We ran r²SCAN+rVV10 on Cd substituting for Ga in orthorhombic Ga2Se3 in Imm2 (1 in 18) and found that its ΔE_sub is 0.71 eV.
When Pb on the Bi site (site 1 of 2) in Ca₈Bi₅S in I4̄ (site fraction 1/10) is calculated with PBEsol, the ΔE_sub is 1.14 eV.
When As on the Si site in CaRh₂GaSi in I4mm (site fraction 1/5) is calculated with PBEsol, the ΔE_sub is 0.16 eV.
We ran rMS-RPBEl on Pt on the Ir site in IrSb in P6₃/mmc (site fraction 1/24) (remark: doubtful: it includes the strain energy of another functional's geometry) and found that its ΔE_sub is -0.59 eV.